compound; theory; shortest nearest-neighbour distance across the interface [Å]; interface dipole [eV]
cubic Al (100) on top of rhombohedral CaSnF6 (01-12); r2SCAN+rVV10; 1.91; 1.09
orthorhombic Mo2C (101) on top of tetragonal MgF2 (100); r2SCAN+rVV10; 2.19; -0.0307
Fm-3m Au(111) on Pbcm PbO(100); r2SCAN+rVV10; 2.91; 1.33
cubic TiN (100) on top of tetragonal Bi2OS2 (001); r2SCAN+rVV10; 2.33; -1.35